{"compound": "added Ni atom in a-SiN:H (H content 20 at.%)", "system": "mean over cells' lowest sites", "method": "DD-PBE0 on r2SCAN geometries", "remark": "not checked against measurements; the glass is a bond-switching model; the guest binds to a flaw of the glass in some cells", "transition level ε(+2/+1) measured from the VBM [eV]": 1.89, "transition level ε(0/−1) measured from the VBM [eV]": 3.56}
{"compound": "vacancy of Se in free-standing monolayer PdSe2 (pentagonal)", "method": "hybrid DFT (HSE06)", "remark": "such values missed their lab check", "transition level ε(+1/0) measured from the VBM [eV]": -0.09, "transition level ε(+1/0) measured down from the CBM [eV]": 2.30, "Fermi-level position of the +1/0 charge-state transition, with the vacuum level as zero [eV]": -6.06, "transition level ε(0/−1) measured from the VBM [eV]": 1.88, "transition level ε(0/−1) measured down from the CBM [eV]": 0.34, "Fermi-level position of the 0/-1 charge-state transition, with the vacuum level as zero [eV]": -4.10}
{"compound": "ZnTe", "space_group": "F4̄3m, No. 216", "system": "point defect Cᵢ", "method": "r2SCAN+rVV10 with HSE06 band edges", "remark": "a lower state may be missing; spin-orbit coupling matters here, and is left out", "transition level ε(+1/0) measured from the VBM [eV]": 0.61, "transition level ε(+1/0) measured down from the CBM [eV]": 1.72, "transition level ε(0/−1) measured from the VBM [eV]": 1.22, "transition level ε(0/−1) measured down from the CBM [eV]": 1.10, "transition level ε(−1/−2) measured from the VBM [eV]": 2.01, "transition level ε(−1/−2) measured down from the CBM [eV]": 0.31}
{"compound": "anatase TiO2", "space_group": "I41/amd", "system": "Cr on Ti's site, in its lowest form at each charge", "method": "DFT (r2SCAN)", "remark": "not checked against measurements", "transition level ε(0/−1) measured from the VBM [eV]": 1.45, "dε(0/-1)/dP, referenced to the VBM [meV/GPa]": 7, "pressure coefficient of the (0/-1) transition level relative to the conduction band, as depth below the CBM [meV/GPa]": -11}
{"compound": "m-HfO₂", "system": "point defect Auᵢ, in its lowest form at each charge", "method": "DFT (r2SCAN)", "remark": "a doubtful state; not checked against measurements", "transition level ε(+1/−1) measured from the VBM [eV]": 2.95, "dε(+1/-1)/dP, referenced to the VBM [meV/GPa]": 6, "pressure coefficient of the (+1/-1) transition level relative to the conduction band, as depth below the CBM [meV/GPa]": -1}
{"compound": "one N atom replacing one O atom in amorphous In-Ga-Zn oxide (In:Ga:Zn atomic ratio 10:1:1)", "system": "at an O site originally bonded to Ga at 1.84 Å, In at 2.04 Å, In at 2.14 Å", "method": "DFT (r2SCAN)", "remark": "a learned potential made the glass; not checked against measurements, and a related check on crystals missed; one site in one model", "transition level ε(+1/−1) measured from the VBM [eV]": 0.53}
{"compound": "zinc blende Si₀.₅Ge₀.₅", "system": "point defect Cᵢ, an ordered alloy, in its lowest form at each charge", "method": "DD-r2SCAN", "remark": "not checked against measurements", "transition level ε(0/−1) measured from the VBM [eV]": 0.75, "dε(0/-1)/dP, referenced to the VBM [meV/GPa]": -5, "pressure coefficient of the (0/-1) transition level relative to the conduction band, as depth below the CBM [meV/GPa]": -11}
{"compound": "rhombohedral YOF", "space_group": "R3̄m, No. 166", "system": "point defect S_{O}", "method": "DD-RSH-CAM", "remark": "a charge may not be stable; the carriers may be the host's own; the host's gap may be too wide", "transition level ε(0/−1) measured from the VBM [eV]": 7.32, "transition level ε(0/−1) measured down from the CBM [eV]": 1.21, "transition level ε(−1/−2) measured from the VBM [eV]": 7.47, "transition level ε(−1/−2) measured down from the CBM [eV]": 1.05}
{"compound": "Ti substitutional at the S site of freestanding single-layer 2H-WS₂", "method": "rev-vdW-DF2", "remark": "such values missed their lab check", "transition level ε(+1/0) measured from the VBM [eV]": 0.12, "transition level ε(+1/0) measured down from the CBM [eV]": 1.74, "Fermi-level position of the +1/0 charge-state transition, with the vacuum level as zero [eV]": -5.81, "transition level ε(0/−1) measured from the VBM [eV]": 2.03, "transition level ε(0/−1) measured down from the CBM [eV]": -0.17, "Fermi-level position of the 0/-1 charge-state transition, with the vacuum level as zero [eV]": -3.89}
{"compound": "B-Ta₂O₅", "system": "point defect Kᵢ", "method": "r2SCAN with HSE06 band edges", "remark": "a lower state may be missing; may be too deep; the host's gap is unsure; the carriers probably lie mostly on the host's atoms; only probably shallow", "transition level ε(+1/0) measured from the VBM [eV]": 4.71, "transition level ε(+1/0) measured down from the CBM [eV]": 0.04}
{"compound": "corundum-type Ga₂O₃", "system": "point defect Si_{O}", "method": "DD-RSH-CAM", "remark": "a charge may not be stable; the host's gap may be too wide", "transition level ε(0/−2) measured from the VBM [eV]": 5.57, "transition level ε(0/−2) measured down from the CBM [eV]": 0.33}
{"compound": "wurtzite AlN", "system": "nearest-neighbor O_{N}–Va_{Al} pair, in its lowest form at each charge", "method": "hybrid DFT (HSE06)", "remark": "the spin is unsure; not checked against measurements", "transition level ε(0/−1) measured from the VBM [eV]": 1.96, "dε(0/-1)/dP, referenced to the VBM [meV/GPa]": 3, "pressure coefficient of the (0/-1) transition level relative to the conduction band, as depth below the CBM [meV/GPa]": 40}
{"compound": "YAG (Y3Al5O12)", "space_group": "Ia-3d", "system": "C on O's site", "method": "r2SCAN with HSE06 band edges", "remark": "an unsure finite-size correction; a charge may not be stable; the host's gap may be too narrow", "transition level ε(+4/+3) measured from the VBM [eV]": 2.51, "transition level ε(+4/+3) measured down from the CBM [eV]": 3.74, "transition level ε(+3/+2) measured from the VBM [eV]": 2.62, "transition level ε(+3/+2) measured down from the CBM [eV]": 3.63}
{"compound": "4H-SiC", "space_group": "P63mc", "system": "H on C's site, on the 2a site with 4 Si neighbours at a mean 1.89 Å", "method": "r2SCAN with HSE06 band edges", "remark": "the host's gap may be too narrow", "transition level ε(+1/0) measured from the VBM [eV]": 2.02, "transition level ε(+1/0) measured down from the CBM [eV]": 1.12, "transition level ε(0/−1) measured from the VBM [eV]": 2.74, "transition level ε(0/−1) measured down from the CBM [eV]": 0.40}
{"compound": "cubic Y2O3", "space_group": "Ia-3", "system": "interstitial Zn", "method": "DD-RSH-CAM", "remark": "a lower state may be missing; the guest may have taken a host atom's site; a charge may not be stable; the host's gap may be too wide; this method missed its lab check", "transition level ε(−1/−2) measured from the VBM [eV]": 6.03, "transition level ε(−1/−2) measured down from the CBM [eV]": 1.05}
{"compound": "β-Si₃N₄", "system": "nearest-neighbor Hᵢ–Hᵢ pair, in its lowest form at each charge", "method": "DD-r2SCAN", "remark": "the pair may not be bound; not checked against measurements", "transition level ε(0/−2) measured from the VBM [eV]": 5.75, "dε(0/-2)/dP, referenced to the VBM [meV/GPa]": 21, "pressure coefficient of the (0/-2) transition level relative to the conduction band, as depth below the CBM [meV/GPa]": -7}
{"compound": "a vacancy of Mo in free-standing monolayer 2H-MoTe2", "method": "r2SCAN+rVV10", "remark": "such values missed their lab check", "transition level ε(+1/0) measured from the VBM [eV]": 0.13, "transition level ε(+1/0) measured down from the CBM [eV]": 1.04, "Fermi-level position of the +1/0 charge-state transition, with the vacuum level as zero [eV]": -4.94, "transition level ε(0/−1) measured from the VBM [eV]": 0.72, "transition level ε(0/−1) measured down from the CBM [eV]": 0.46, "Fermi-level position of the 0/-1 charge-state transition, with the vacuum level as zero [eV]": -4.36}
{"compound": "monoclinic ZrO₂", "space_group": "P2₁/c, No. 14", "system": "point defect Nᵢ, in its lowest form at each charge", "method": "DD-r2SCAN", "remark": "not checked against measurements", "transition level ε(+2/+1) measured from the VBM [eV]": 2.49, "dε(+2/+1)/dP, referenced to the VBM [meV/GPa]": -12, "pressure coefficient of the (+2/+1) transition level relative to the conduction band, as depth below the CBM [meV/GPa]": 14}
{"compound": "Pb₂ZrTiO₆", "space_group": "R3m, No. 160", "system": "point defect Moᵢ", "method": "r2SCAN with HSE06 band edges", "remark": "a lower state may be missing; less sure for a partly filled d or f shell; the host's gap is unsure", "transition level ε(+3/+2) measured from the VBM [eV]": 2.42, "transition level ε(+3/+2) measured down from the CBM [eV]": 1.46, "transition level ε(+2/+1) measured from the VBM [eV]": 2.68, "transition level ε(+2/+1) measured down from the CBM [eV]": 1.20, "transition level ε(+1/0) measured from the VBM [eV]": 3.06, "transition level ε(+1/0) measured down from the CBM [eV]": 0.82}
{"compound": "zinc blende ZnS", "space_group": "F4̄3m, No. 216", "system": "point defect Va_{S}, in its lowest form at each charge", "method": "DFT (r2SCAN)", "remark": "not checked against measurements", "transition level ε(0/−1) measured from the VBM [eV]": 2.51, "dε(0/-1)/dP, referenced to the VBM [meV/GPa]": -32, "pressure coefficient of the (0/-1) transition level relative to the conduction band, as depth below the CBM [meV/GPa]": 90}
{"compound": "BN", "space_group": "F-43m", "system": "interstitial Al", "method": "r2SCAN with HSE06 band edges", "remark": "a lower state may be missing; the guest may have taken a host atom's site; not converged with the cell's size; the host's gap may be too narrow", "transition level ε(0/−1) measured from the VBM [eV]": 4.87, "transition level ε(0/−1) measured down from the CBM [eV]": 0.92}
{"compound": "As on S's site in free-standing monolayer 1T-HfS2", "method": "dielectric-dependent range-separated hybrid r2SCAN", "remark": "such values missed their lab check", "transition level ε(+2/+1) measured from the VBM [eV]": 0.93, "transition level ε(+2/+1) measured down from the CBM [eV]": 2.13, "Fermi-level position of the +2/+1 charge-state transition, with the vacuum level as zero [eV]": -6.57, "transition level ε(+1/0) measured from the VBM [eV]": 1.15, "transition level ε(+1/0) measured down from the CBM [eV]": 1.91, "Fermi-level position of the +1/0 charge-state transition, with the vacuum level as zero [eV]": -6.35}
{"compound": "hexagonal GeO₂", "system": "nearest-neighbor F_{O}–Hᵢ pair, in its lowest form at each charge", "method": "DD-r2SCAN", "remark": "the pair may not be bound; not checked against measurements", "transition level ε(+2/0) measured from the VBM [eV]": 4.65, "dε(+2/0)/dP, referenced to the VBM [meV/GPa]": 56, "pressure coefficient of the (+2/0) transition level relative to the conduction band, as depth below the CBM [meV/GPa]": -8}
{"compound": "α-quartz SiO2", "space_group": "P3221", "system": "N on O's site", "method": "DD-RSH-CAM", "remark": "the host's gap may be too wide; this method missed its lab check", "transition level ε(+1/0) measured from the VBM [eV]": 3.51, "transition level ε(+1/0) measured down from the CBM [eV]": 7.41, "transition level ε(0/−1) measured from the VBM [eV]": 6.03, "transition level ε(0/−1) measured down from the CBM [eV]": 4.89}